{"compound": "amorphous Si2N2O (NH2: 1.7 nm⁻², OH: 3.4 nm⁻², NH: 3.4 nm⁻²)", "system": "F atom (bonded to W; one of 6 alike) of intact adsorbed WF6, surface coverage 0.85 nm⁻²", "method": "r²SCAN ΔSCF on r²SCAN+rVV10 geometries", "remark": "not checked against measurements; one small patch, and a learned potential made the glass; the surface is metastable, as it has a lower form; a bond of the surface opens; less sure, as electrons probably drifted into a level that the hole pulls down", "F 1s XPS chemical shift referenced to the F atom bonded to W in the free WF6 molecule [eV]": -3.87, "final-state contribution to the F 1s core-level shift relative to F bonded to W in gas-phase WF6 [eV]": -1.15}
{"compound": "bare α-Al2O3(0001)", "system": "F atom (bonded to Ti, and to Al of the surface; one of 3 alike) of intact adsorbed TiF4, coverage 0.73 per nm²", "method": "PBEsol ΔSCF on r²SCAN+rVV10 geometries", "remark": "not checked against measurements; partly dissociated, with a bond stretched by over 18%", "F 1s XPS chemical shift referenced to the F atom bonded to Ti in the free TiF4 molecule [eV]": -1.67}
{"compound": "bare (100)-oriented copper surface", "system": "F atom (bonded to 2 Cu of the surface; F-surface Cu 2.01 Å) of reacted SF6 (split into F3S (with no bond to the surface) and 3 × F (on Cu)), surface coverage 0.99 nm⁻²", "method": "PBEsol ΔSCF on r²SCAN+rVV10 geometries", "remark": "not checked against measurements; other products may be lower", "F 1s binding energy shift relative to F bonded to S in gas-phase SF6 (work function of the adsorbate-free surface added) [eV]": -7.02}
{"compound": "hydroxylated anatase TiO2(001) at a terminal OH coverage of 4.7 nm⁻²", "system": "F atom (bonded to Ti of the surface; one of 2 alike) of reacted F2 (split into 2 × F (on Ti)), surface coverage 0.78 nm⁻²", "method": "r²SCAN ΔSCF on r²SCAN+rVV10 geometries", "remark": "not checked against measurements; the real surface's full reconstruction is left out; other products may be lower", "ΔBE(F 1s) vs. F bonded to F in F2(g) [eV]": -7.10, "initial-state component of the F 1s binding-energy shift with respect to F bonded to one other F in the free F2 molecule [eV]": -3.53, "final-state contribution ΔE_final to the F 1s BE shift from F bonded to a neighboring F in gaseous F2 [eV]": -3.57}
{"compound": "(2×1)-reconstructed Si(100) surface with one Si–OH and one Si–H per dimer, all Si–OH on the same side of the row", "system": "F atom (bonded to Si of the surface) of reacted hexafluorobutadiene (split into C4F5 (on Si) and F (on Si)), surface coverage 0.85 nm⁻²", "method": "HSE06 ΔSCF on r²SCAN+rVV10 geometries", "remark": "not checked against measurements; the surface is metastable, as it has a lower form; other products may be lower", "F 1s CLS relative to the F atom bonded to C in gas-phase C4F6, d(F–C) 1.35 Å [eV]": -3.66}
{"compound": "bare monoclinic ZrO2(-111)", "system": "F atom (bonded to C; F-C 1.36 Å) of intact adsorbed hexafluorobutadiene, coverage 0.75 per nm²", "method": "HSE06 ΔSCF on r²SCAN+rVV10 geometries", "remark": "not checked against measurements; at best metastable, as a reacted form is lower", "F 1s CLS (ref. F bonded to C in C4F6 gas, heavy-neighbour distance 1.31 Å) [eV]": -3.02}
{"compound": "clean (0001) surface of hexagonal La2O3", "system": "F atom (bonded to 3 La of the surface) of reacted F2 (split into 2 × F (on La)), surface coverage 0.83 nm⁻²", "method": "r²SCAN ΔSCF on r²SCAN+rVV10 geometries", "remark": "not checked against measurements; other products may be lower; a little less sure, as it converged slowly", "ΔBE(F 1s) vs. F bonded to F in F2(g) [eV]": -8.63, "final-state contribution ΔE_final to the F 1s BE shift from F bonded to a neighboring F in gaseous F2 [eV]": -3.09}
{"compound": "bare wurtzite ZnO(10-10)", "system": "F atom (in C5HF6O2; bonded to C; one of 6 alike) of reacted hexafluoroacetylacetone (enol) (split into C5HF6O2 (on Zn) and H (on O)), coverage 0.75 per nm²", "method": "HSE06 ΔSCF on r²SCAN+rVV10 geometries", "remark": "not checked against measurements; other products may be lower", "core-level F 1s binding-energy shift relative to F bonded to C in gaseous Hhfac, a mean over 6 such atoms [eV]": -1.40}
{"compound": "amorphous HfO2 with 6.7 OH per nm²", "system": "F atom (bonded to C) of intact adsorbed CH2F2, coverage 0.84 per nm²", "method": "PBEsol ΔSCF on r²SCAN+rVV10 geometries", "remark": "not checked against measurements; one small patch, and a learned potential made the glass", "F 1s XPS chemical shift referenced to the F atom bonded to C in the free CH2F2 molecule [eV]": -1.24}
{"compound": "α-beryllium oxide", "system": "F_O–Li_Be center, charge 0, atom: F with 3 Be at 1.74 to 1.78 Å and 1 Li at 1.85 Å, part of the defect", "method": "HSE06 ΔSCF on r²SCAN geometries", "remark": "such values missed their lab check, which had only other elements", "F 1s XPS chemical shift vs. F on the O site (q = +1) [eV]": -0.60}
{"compound": "bare RuAl(110) surface", "system": "F atom (bonded to C; one of 6 alike) of intact adsorbed hexafluorobutadiene, surface coverage 1.00 nm⁻²", "method": "r²SCAN ΔSCF on r²SCAN+rVV10 geometries", "remark": "not checked against measurements; at best metastable, as a reacted form is lower", "ΔEB(F 1s) + Φ(adsorbate-free surface), relative to the average over 6 F bonded to C in gaseous C4F6 [eV]": -3.73, "initial-state part of the F 1s shift (relative to F bonded to C in gaseous C4F6, a mean over 6 such atoms, after adding the adsorbate-free surface's work function) [eV]": -1.16, "final-state (screening) part of the F 1s shift (relative to F bonded to C in gaseous C4F6, a mean over 6 such atoms, after adding the adsorbate-free surface's work function) [eV]": -2.57}
{"compound": "4H-silicon carbide", "system": "V_Si–F_i center, 4H polytype, charge -3, on the Si site with 4 C at 1.88 to 1.89 Å, atom: F with 1 C at 1.42 Å, part of the defect", "method": "PBEsol ΔSCF on r²SCAN geometries", "remark": "such values missed their lab check, which had only other elements", "F 1s XPS chemical shift vs. F on the C site (q = +1) [eV]": -3.85}
{"compound": "bare Pt(111)", "system": "F atom (bonded to Pt of the surface; one of 2 alike) of reacted NF3 (split into FN (on Pt) and 2 × F (on Pt)), coverage 0.94 per nm²", "method": "RPBE ΔSCF on r²SCAN+rVV10 geometries", "remark": "not checked against measurements; other products may be lower", "F 1s binding energy shift relative to F bonded to N in gas-phase NF3 (work function of the adsorbate-free surface added) [eV]": -7.62}
{"compound": "O-terminated TiN(111) (1 ML of O on the sites of the next N layer, with H on one third of the O atoms)", "system": "F atom (bonded to C; one of 2 alike) of intact adsorbed CF2, surface coverage 1.08 nm⁻²", "method": "RPBE ΔSCF on r²SCAN+rVV10 geometries", "remark": "not checked against measurements; an idealized termination; at best metastable, as a reacted form is lower", "F 1s binding energy shift relative to F bonded to C in gas-phase CF2 (work function of the adsorbate-free surface added) [eV]": -5.25}
{"compound": "bare (0001)-oriented β-Si3N4 surface", "system": "F atom (in F4Mo; bonded to Mo; F-Mo 1.83 Å; one of 2 alike) of reacted MoF6 (split into F3Mo (on N) and 3 × F (on Si)), surface coverage 0.67 nm⁻²", "method": "PBEsol ΔSCF on r²SCAN+rVV10 geometries", "remark": "not checked against measurements; the surface is metastable, as it has a lower form; other products may be lower; less sure, as electrons probably drifted into a level that the hole pulls down", "F 1s XPS chemical shift referenced to the F atom bonded to Mo in the free MoF6 molecule [eV]": -1.97}
{"compound": "bare (0001)-oriented ruthenium surface", "system": "F atom (bonded to Ta; F-Ta 1.88 Å) of intact adsorbed TaF5, surface coverage 0.99 nm⁻²", "method": "PBEsol ΔSCF on r²SCAN+rVV10 geometries", "remark": "not checked against measurements; a charge-transfer final state, so the main line may lie higher", "ΔEB(F 1s) + Φ(adsorbate-free surface), relative to the average over 5 F bonded to Ta in gaseous TaF5 [eV]": -3.85}